Within DFT (PBEsol), hexagonal Ta2Nb3N5 in #187 (remark: doubtful: it includes the strain energy of another functional's geometry) is found to have an energy of formation of -1.34 eV per atom. Within PBE+U, CoAs3O9 in Cc is found to have an energy of formation of -1.49 eV per atom. Within DFT (PBE), rhombohedral In5Ga2PAs6 in #160 (remark: doubtful: it includes the strain energy of another functional's geometry) is found to have an energy of formation of -0.25 eV per atom. Within DFT (PBEsol), Cu3Mg3P4 in P-43m is found to have an energy of formation of -0.21 eV per atom. rhombohedral CdAuAlO4 in #160 was studied in MACE-MPA-0 (machine-learned potential), where its energy of formation equals -1.33 eV per atom. Within DFT-LDA, trigonal MgZnSe2 in #156 (P3m1-type order, 38% pairs of dissimilar atoms) (remark: doubtful: it includes the strain energy of another functional's geometry) is found to have an energy of formation of -0.91 eV per atom. Within DFT-LDA, rhombohedral GaAlAsSb in #160 is found to have an energy of formation of -0.24 eV per atom. Within optB88-vdW, orthorhombic MoNbCrN3 in #44 (remark: doubtful: it includes the strain energy of another functional's geometry) is found to have an energy of formation of -0.91 eV per atom. rhombohedral InGa4N3As2 in #160 was studied in DFT-LDA, where its energy of formation equals -0.32 eV per atom. Within DFT (PBE), hexagonal CrNbSe4 in #187 (remark: doubtful: it includes the strain energy of another functional's geometry) is found to have an energy of formation of -0.62 eV per atom. Within DFT (PBE), tetragonal TbIrCoSi2 in #129 is found to have an energy of formation of -0.87 eV per atom. orthorhombic KYHf2Se6 in #38 was studied in PET-OMat-S (machine-learned potential), where its energy of formation equals -1.26 eV per atom. Within PBEsol+D3(BJ), monoclinic BiSbSeTe2 in #12 (C2/m-type order, 67% pairs of dissimilar atoms) is found to have an energy of formation of -0.23 eV per atom. Within PET-OMAD-S (machine-learned potential), tetragonal CdSbScS4 in #82 is found to have an energy of formation of -0.71 eV per atom. hexagonal Ga2AlSb3 in #186 was studied in PBE+D3(BJ), where its energy of formation equals -0.10 eV per atom. Within WC, rhombohedral Cd4SSeTe2 in #160 (remark: doubtful: it includes the strain energy of another functional's geometry) is found to have an energy of formation of -0.44 eV per atom. tetragonal TaMo2 in #139 was studied in DFT (PBE), where its energy of formation equals -0.17 eV per atom. In experiments on CoPt (P4/mmm), the formation enthalpy is -26.8 kJ/mol (ordered). Within RPBE, cubic CoPt in #221 is found to have an energy of formation of 0.06 eV per atom. Within SevenNet-0+D3(BJ) (machine-learned potential), monoclinic GaAlS3 in #8 is found to have an energy of formation of -0.93 eV per atom. Within DFT (PBE), monoclinic Hf5Nb3N8 in #10 is found to have an energy of formation of -1.50 eV per atom. Within PBE+U, rhombohedral Cr7Ag6O14 in #148 is found to have an energy of formation of -1.59 eV per atom. Within DFT (PBE), monoclinic GaScSi2O7 in #5 is found to have an energy of formation of -2.71 eV per atom. orthorhombic CdMg4STe4 in #44 was studied in PBE+D3(BJ) (remark: doubtful: it includes the strain energy of another functional's geometry), where its energy of formation equals -0.79 eV per atom. Within PET-OMAD-S (machine-learned potential), tetragonal Cu6PAs in #123 is found to have an energy of formation of 0.02 eV per atom. Within DFT (PBE), GeZr3O8 in P-4m2 is found to have an energy of formation of -2.81 eV per atom. In2Ga2Sb3F3 in R3 was studied in DFT (PBE) (remark: doubtful: it includes the strain energy of another functional's geometry), where its energy of formation equals -0.91 eV per atom. Within PBE+U, orthorhombic CoZnCrO4 in #74 is found to have an energy of formation of -1.88 eV per atom. monoclinic Na5YSe2S2 in #4 was studied in PET-OMat-S (machine-learned potential), where its energy of formation equals -1.29 eV per atom. Within r2SCAN meta-GGA, orthorhombic ScVH2 in #47 (remark: doubtful: it includes the strain energy of another functional's geometry) is found to have an energy of formation of -0.26 eV per atom. hexagonal Ti4AlN3 in #194 was studied in DFT (PBE) (remark: doubtful: it includes the strain energy of another functional's geometry), where its energy of formation equals -1.64 eV per atom. Ge2SbGaSe5 in P3m1 was studied in DFT-LDA (remark: doubtful: it includes the strain energy of another functional's geometry), where its energy of formation equals -0.28 eV per atom. brownmillerite Sr2In2O5 in Ima2 was studied in SevenNet-l3i5 (machine-learned potential), where its energy of formation equals -2.11 eV per atom.